Calculated properties

Ni3ZnGaGe in P-6m2, no. 187, non-spin-polarized by DFT-r2SCAN -> energy of formation -0.3 eV/atom
V2Cu3Ga8 in I-43d, no. 220 by DFT-r2SCAN -> energy of formation -0.2 eV/atom
Li2Be2SiTe5 in P1, no. 1 by DFT-r2SCAN -> energy of formation -0.5 eV/atom
potassium metathioborate (KBS2) in R-3c, no. 167 by r2SCAN+rVV10 -> energy of formation -1.0 eV/atom
CsLa(CN2)2 in C2, no. 5 by DFT-r2SCAN -> energy of formation -0.8 eV/atom
C4H7N5 in Cm, no. 8 by HSE06+D3 -> energy of formation -0.2 eV/atom
Be7Al2S10 in C2, no. 5 by DFT-r2SCAN -> energy of formation -1.2 eV/atom
MgZnNF in P4/mmm, no. 123 by DFT-r2SCAN -> energy of formation -1.4 eV/atom
matlockite-type SrClF in P4/nmm by r2SCAN+D3 -> energy of formation -3.7 eV/atom
BiPtS in P213, no. 198 by DFT-r2SCAN -> energy of formation -0.4 eV/atom
Cs2AuF in R-3m, no. 166 by r2SCAN+rVV10 -> energy of formation -1.5 eV/atom
lithium tetrahydroberyllate (Li2BeH4) in Fd-3m, no. 227 by DFT-r2SCAN -> energy of formation -0.3 eV/atom
TiW2NiB3 in Cmc21 by r2SCAN+rVV10 -> energy of formation -0.6 eV/atom
rubidium thiocyanate (RbSCN) in P4/nmm, no. 129 by r2SCAN+rVV10 -> energy of formation -0.5 eV/atom; vs experimental value: RbSCN (Pbcm): formation enthalpy -226 kJ/mol, or -0.586 eV/atom (298 K)
MgBeSi in P4/nmm, no. 129 by DFT-r2SCAN -> energy of formation 0.0 eV/atom
LiGe in I41/a, no. 88 by DFT-r2SCAN -> energy of formation -0.3 eV/atom
TiSnO4 in Pnc2, no. 30 by DFT-r2SCAN -> energy of formation -2.6 eV/atom
Ti4RhC3 in R-3m, no. 166 by DFT-r2SCAN -> energy of formation -0.9 eV/atom
In3NbTe4 in I-43m by r2SCAN+rVV10 -> energy of formation -0.2 eV/atom
SrCa3Pd in Pm-3m, no. 221 by DFT-r2SCAN -> energy of formation -0.3 eV/atom
SrCaTi2O6 in Cmcm, no. 63 by r2SCAN+rVV10 -> energy of formation -3.5 eV/atom
LaBi2O4I in P4/mmm by DFT-r2SCAN -> energy of formation -2.1 eV/atom
Cs2Cu2TiTe4 in C222, no. 21 by r2SCAN+rVV10 -> energy of formation -0.9 eV/atom
La3Ge2BrCl2 in C2/m, no. 12, non-spin-polarized by r2SCAN+rVV10 -> energy of formation -1.8 eV/atom